Calculated properties

* ordered Cd<sub>0.5</sub>Zn<sub>0.5</sub>Te in #115: HSE06 with spin-orbit coupling where it matters, averaged at 300 K, over all directions mean hole mass in HSE06 0.45 mₑ
* CuBC<sub>4</sub>N<sub>4</sub> in #215: DD-r2SCANH with spin-orbit coupling calculated band gap 6.3 eV
* langasite-type Ba<sub>3</sub>Ga<sub>3</sub>TaSi<sub>2</sub>O<sub>14</sub>: HSE06 hybrid DFT magnetic moment 0.0 μB per atom
* Hf3Zr6O in Cmc21, (061) surface: the study of adsorption in HSE06+D4 (starting from r2SCAN's structures) (remark: on one of two sides that nearly tie) adsorption energy of H by HSE06+D4 -1.45 eV
* Ruddlesden-Popper SrLa<sub>2</sub>Al<sub>2</sub>O<sub>7</sub>: HSE06 hybrid DFT calculated band gap 4.4 eV
* Tl<sub>3</sub>GdI<sub>6</sub> in #5: r2SCAN+U ΔSCF, scaled to measurement estimated energy of Ce³⁺'s lowest 4f-5d absorption 3.20 eV
* GaAlTeO<sub>6</sub> in #102: r2SCAN+rVV10 electrons' distance to the next band at their edge 1.51 eV, holes' least distance to the next band, among the states near their edge 0.48 eV, hole mass in the lightest direction 1.30 mₑ, hole mass in the heaviest direction 1.81 mₑ, distance from the holes' edge to the other spin's 0.00 eV, holes' distance to the next band at their edge 0.85 eV
* Zn<sub>2</sub>Ga<sub>2</sub>O<sub>5</sub> in #160: r2SCAN meta-GGA density 5.91 g/cm³, energy above competing phases 89 meV/atom, cohesive energy 4.34 eV/atom
* Pa5Sc3 in P4/mmm: r2SCAN meta-GGA density 10.82 g/cm³, energy above competing phases 69 meV/atom, cohesive energy 5.43 eV/atom, states at Fermi level 1.73 per eV per atom
* face-centered cubic Ac: r2SCAN meta-GGA magnetic moment 0.0 μB per atom
* Zr<sub>5</sub>PdSb<sub>3</sub>(10-10) in #193: r2SCAN meta-GGA surface energy 1.2 J/m²
* Y<sub>5</sub>Tl<sub>3</sub> in #193: r2SCAN+rVV10 magnetic moment 0.0 μB per atom